{"formula": "TaTiCo6", "sg": "Pmm2", "case": "(001)-plane biaxial strain: -2%", "xc": "PBEsol+DMFT", "maximum dynamically screened moment of a d shell in the paramagnetic state [Bohr magnetons]": 0.353, "maximum short-time (τ = 0) d-shell moment [Bohr magnetons]": 1.616, "quasiparticle mass renormalization": 1.573}
{"formula": "Fe6GaSi", "sg": "P-6m2", "xc": "PBEsol+DMFT", "maximum dynamically screened moment of a d shell in the paramagnetic state [Bohr magnetons]": 1.484, "maximum short-time (τ = 0) d-shell moment [Bohr magnetons]": 2.195, "quasiparticle mass renormalization": 3.707}
{"formula": "NbCo2Pb", "sg": "Fm-3m", "case": "at the lattice parameters of NbCo2Sn", "xc": "PBEsol+DMFT", "maximum dynamically screened moment of a d shell in the paramagnetic state [Bohr magnetons]": 0.536, "maximum short-time (τ = 0) d-shell moment [Bohr magnetons]": 1.699, "quasiparticle mass renormalization": 1.819}
{"formula": "inverse spinel nickel gallium oxide", "sg": "Imma", "xc": "PBEsol+DMFT", "maximum dynamically screened moment of a d shell in the paramagnetic state [Bohr magnetons]": 1.864, "maximum short-time (τ = 0) d-shell moment [Bohr magnetons]": 1.900}
{"formula": "NbWPt6", "sg": "P4/mmm", "xc": "PBEsol+DMFT", "maximum dynamically screened moment of a d shell in the paramagnetic state [Bohr magnetons]": 0.364, "maximum short-time (τ = 0) d-shell moment [Bohr magnetons]": 1.743, "quasiparticle mass renormalization": 1.078}
{"formula": "LiFeHfTiO6", "sg": "R3", "xc": "PBEsol+DMFT", "maximum dynamically screened moment of a d shell in the paramagnetic state [Bohr magnetons]": 4.679, "maximum short-time (τ = 0) d-shell moment [Bohr magnetons]": 4.711}
{"formula": "WMo8", "sg": "I4/mmm", "xc": "PBEsol+DMFT", "maximum dynamically screened moment of a d shell in the paramagnetic state [Bohr magnetons]": 0.073, "maximum short-time (τ = 0) d-shell moment [Bohr magnetons]": 1.747, "quasiparticle mass renormalization": 1.092}
{"formula": "Fe2Pd7", "sg": "P-31m", "case": "at the lattice parameters of Fe2Ni7", "xc": "PBEsol+DMFT", "maximum dynamically screened moment of a d shell in the paramagnetic state [Bohr magnetons]": 2.256, "maximum short-time (τ = 0) d-shell moment [Bohr magnetons]": 2.584}